Calculated properties

1. Ta(110) [Im-3m]/La2TiO5(001) [Pnma], lattice match 2: r2SCAN+rVV10 (remark: this method failed a lab check: work of separation) ideal work of separation 2.06 J/m2
2. Ac2O3(0001) [P-3m1]/MoTe2(0001) [P6_3/mmc]: r2SCAN+rVV10 ideal work of separation 0.380 J/m2, minimum interfacial distance 3.28 Å, interface dipole (ID) -0.0939 eV